First-principles data

formula & symmetry & system & functional & result \\
\hline
MgZr4Cu & P4/mmm & neutral Cu vacancy, 24-atom cell & GGA-PBEsol & density of electronic states g(E) within roughly 0.4 eV on either side of the Fermi level 0.836 states/eV per atom \\
L12 Pt$_3$Ag & - & Pb at the Ag position, 1 out of 8 & r2SCAN meta-GGA & density of electronic states g(E) within roughly 0.4 eV on either side of the Fermi level 0.821 states/eV per atom \\
CdPtSi & Pnma & - & OFR2 & density of electronic states g(E) within roughly 0.4 eV on either side of the Fermi level 0.314 states/eV per atom \\
Co1 Mn2 Ni8 Pt1 & P2/m, #10 & Al at the Ni position (site 2 of 5), x_Al = 12.5% & PBEsol+SOC & density of electronic states g(E) within roughly 0.4 eV on either side of the Fermi level 1.220 states/eV per atom; net spin magnetization integrated over the cell 10.84 μB; highest spin magnetic moment among all atomic sites 3.187 μB; maximum on-site orbital magnetic moment (absolute value) 0.078 μB \\